Pt (Fm-3m), Ag on Pt's site at the 1/2⟨110⟩ edge dislocation, Burgers vector 1/2⟨110⟩, line along ⟨112⟩, glide plane (111), one defect per 9.6 Å of line by DFT-PBEsol => distance from Ag to its nearest atom (at the core) 2.68 Å, Löwdin charge of Ag (at the core) 0.43 e, distance of its best site from the core's centre 1.4 Å, excess Voronoi volume of its best site in the clean core 8.3 %